Simulation summary

ZnIn2S4 (P3m1) | r²SCAN | net magnetic moment μ 0.00 μB per atom
Ca2SbO3(OH)3 (No. 185) | r²SCAN | ρ 3.51 g/cm^3 | formation energy ΔEcp relative to the most competing phases 38 meV/atom | atomisation energy per atom 4.58 eV/atom
K2CdI2F2 (No. 139) | r2SCAN+rVV10 (remark: without LO-TO splitting) | highest optical phonon frequency at Γ 292 1/cm
Hf3TiC3N (No. 221) | GGA-PBEsol | ω_log 38.4 meV | intrinsic London penetration depth 48 nm | ξ_clean 2336 nm | λ × mean-squared phonon energy 963 meV²
LiNbO3-type ZnSnO3 (No. 161) | r2SCAN+rVV10 | ρ 6.90 g/cm^3 | formation energy ΔEcp relative to the most competing phases 22 meV/atom | atomisation energy per atom 4.52 eV/atom
K2UTiO6 (No. 225) | r²SCAN | cell volume per atom 13.4 Å³ per atom
SrZnN (No. 129) | rev-vdW-DF2 | ρ 5.00 g/cm^3 | formation energy ΔEcp relative to the most competing phases 159 meV/atom | D(EF) 0.46 per eV per atom
CuNiCr2O6 (No. 146) | HSE | Eg (HSE06) 1.48 eV
LiCa2Al3 (No. 166) | r²SCAN | cell volume per atom 21.8 Å³ per atom
RbK2Bi (No. 225) | r2SCAN+rVV10 | E_f -0.52 eV/atom
Ta2NbN5 (No. 63) | r²SCAN | cell volume per atom 12.8 Å³ per atom
KI3Cl2 (No. 5) | HSE | calculated smallest valence-to-conduction band separation at the same k-point 2.86 eV
CaLuSe2 (R-3m) | r²SCAN | calculated energy gap 0.00 eV
pyrargyrite Ag3SbS3 (No. 161) | HSE | calculated smallest valence-to-conduction band separation at the same k-point 2.14 eV
LuBO3 (No. 63) | HSE | calculated smallest valence-to-conduction band separation at the same k-point 6.23 eV
LiSrN (No. 123), element: Sr | PET-MAD, harmonic (on a structure that the potential relaxed and DFT didn't) | lowest zone-center optical phonon frequency (MLIP, imaginary shown as negative) 203 1/cm | ω_max(Γ) (MLIP, no LO-TO splitting) 620 1/cm | lowest cell-doubling zone-boundary phonon frequency (MLIP, imaginary modes shown as negative) -117 1/cm | MLIP minimum phonon frequency ω_min (negative if imaginary, otherwise 0) -117 1/cm | highest phonon frequency from a machine-learned interatomic potential 621 1/cm
LuWRe (No. 74) | linear response in PBEsol | λ 0.24
RbAlTiO4 (C2) | r²SCAN | ρ 2.86 g/cm^3 | formation energy ΔEcp relative to the most competing phases 8 meV/atom | atomisation energy per atom 5.96 eV/atom
LaZnSbO (No. 129) | an independent-particle absorption spectrum (r2SCAN+rVV10, shifted to HSE06's gap) | double refraction for 589 nm light 0.469 | n(589 nm) 3.82 | calculated energy of the absorption threshold above the fundamental gap 1.47 eV
ZrCu4In (No. 216) | anisotropic Eliashberg theory in PBEsol | superconducting critical temperature Tc (anisotropic Migdal–Eliashberg) 0.2 K
Li4ZnAs2 (No. 160) | an optimally tuned hybrid (PBE-based, with a spin-orbit correction) | calculated lowest direct band gap minus fundamental band gap from the optimally tuned hybrid 0.00 eV
Ge(NH2)2 (No. 4) | r2SCAN+rVV10 | net magnetic moment μ 0.00 μB per atom
Li4AuN (No. 166) | r2SCAN+rVV10 | ρ 5.08 g/cm^3 | formation energy ΔEcp relative to the most competing phases 84 meV/atom | atomisation energy per atom 2.90 eV/atom
Ga5Cr3O12 (No. 199) | r2SCAN+U | net magnetic moment μ 0.45 μB per atom
ordered NaIn0.5Al0.5S2 (No. 82) | HSE | calculated energy gap 3.78 eV
kesterite-type Ag2ZnGeSe4 | r2SCAN+rVV10 | electron effective mass m* 0.11 m_0
Tl2MoO4 (No. 5) | HSE | calculated smallest valence-to-conduction band separation at the same k-point 4.07 eV | calculated band gap including spin-orbit coupling 3.74 eV
ThIr2Ge2 (No. 129) | linear response in r2SCAN | λ 0.84
ordered Mg0.125Cd0.875O (No. 156) | r²SCAN | ferroelectric double-well depth -12.2 meV/atom | barrier height ΔE for switching the polarization from +P to −P 12.1 meV/atom
SrPbGeSe4 (Ama2) | r2SCAN+rVV10 | cell volume per atom 28.3 Å³ per atom
CsLuF4 (P21/c), gap: own, wavelength: 589, thickness: 500 | r2SCAN with independent particles and r2SCAN's gap | independent-particle electronic dielectric constant 2.32
SrHf2Se4 (P2/m) | r2SCAN+rVV10 | E_f -1.66 eV/atom